Computed values

low-density non-crystalline InGaZnO4 (mass density 4.75 g/cm³), O atom (bonded to 1 Ga and 3 Zn at 1.86 to 2.05 Å), sample 2, generated by quenching, no defect introduced by LAK on r2SCAN geometries (remark: such values missed their lab check; a learned potential made the glass) -> electric quadrupole coupling constant C_Q of the O-17 nucleus 1.55 MHz